Computed values

| crystal | space group | theory | result |
|---|---|---|---|
| triclinic MnCo<sub>3</sub>Li<sub>4</sub>O<sub>8</sub> | #2 | HSE | sizes of the largest moments within atomic spheres (Mn) 3.27 μB |
| cubic ScPtSr<sub>2</sub>O<sub>6</sub> | #225 | HSE | sizes of the largest moments within atomic spheres (Pt) 0.34 μB |
| trigonal Rh<sub>2</sub>Ba<sub>5</sub>O<sub>9</sub> | #150 | HSE | sizes of the largest moments within atomic spheres (Rh) 0.66 μB; sizes of the largest moments within atomic spheres (O) 0.11 μB |
| orthorhombic BiCu<sub>2</sub>O<sub>6</sub>As | #62 | HSE | sizes of the largest moments within atomic spheres (Cu) 0.74 μB; sizes of the largest moments within atomic spheres (O) 0.14 μB |
| tetragonal Co<sub>2</sub>CaO<sub>4</sub> | #88 | HSE | sizes of the largest moments within atomic spheres (Co) 1.77 μB |
| Cs2Np2O7 | C2/m | HSE | sizes of the largest moments within atomic spheres (Np) 0.85 μB |
| cubic Co<sub>4</sub>B<sub>6</sub>O<sub>13</sub> | #217 | HSE | sizes of the largest moments within atomic spheres (Co) 2.53 μB |
| monoclinic MnLaTeO<sub>6</sub> | #15 | HSE | sizes of the largest moments within atomic spheres (Mn) 3.35 μB |
| monoclinic Sr<sub>2</sub>BaF<sub>8</sub> | #8 | HSE | sizes of the largest moments within atomic spheres (F) 0.52 μB |
| triclinic MnAgNa<sub>2</sub>Cl<sub>6</sub> | #1 | HSE | sizes of the largest moments within atomic spheres (Mn) 4.21 μB; sizes of the largest moments within atomic spheres (Ag) 0.23 μB |
| tetragonal CrCaF<sub>4</sub> | #140 | HSE | sizes of the largest moments within atomic spheres (Cr) 3.11 μB |
| tetragonal MnCs<sub>3</sub>Cl<sub>7</sub> | #127 | HSE | sizes of the largest moments within atomic spheres (Mn) 3.16 μB |